We ran DFT (r2SCAN) on a C substitutional on O adjacent to a H interstitial (C_O–H_i) in monoclinic HfO2 (P21/c) (defect charge -1, O site with CN = 4, host d(O–Hf) = 2.14–2.25 Å) and found that its Bader atomic charge at a single Hf site (distance to defect centre: 2.1 Å) is 2.54 e, its Bader atomic charge at a single Hf site (distance to defect centre: 2.2 Å) is 2.57 e, its Bader atomic charge at a single Hf site (distance to defect centre: 2.3 Å) is 2.56 e, its q_Bader(O) averaged over 2 atoms 2.5 Å from the defect center is -1.33 e, its Bader atomic charge at a single O site (distance to defect centre: 2.6 Å) is -1.35 e and its Bader atomic charge at a single O site (distance to defect centre: 2.7 Å) is -1.30 e.
When a N substitutional on O adjacent to a Si substitutional on Hf (N_O–Si_Hf) in HfZrO4 (Pc) (polar o-phase, (001) planes stacked Hf/Zr/Hf/Zr, q = -1, O site with 2 × d(Hf–O) of 2.12–2.24 Å and 2 × d(Zr–O) of 2.15–2.26 Å) is calculated with DFT (r2SCAN), the Bader atomic charge at a single Hf site (distance to defect centre: 3.0 Å) is 2.63 e, the q_Bader(O) averaged over 2 atoms 3.2 Å from the defect center is -1.28 e, the Bader atomic charge at a single O site (distance to defect centre: 3.4 Å) is -1.34 e, the Bader atomic charge at a single Zr site (distance to defect centre: 3.6 Å) is 2.65 e, the q_Bader(O) averaged over 2 atoms 3.7 Å from the defect center is -1.33 e and the Bader atomic charge at a single Zr site (distance to defect centre: 4.4 Å) is 2.67 e.